Q: What does PET-OMat-S (machine-learned potential) give for the point defect As(P) (next to 3 Ru and 6 Zr) in PRuZr (space group P31m, No. 157) (1 out of 9)?
A: The substitution energy is 0.86 eV.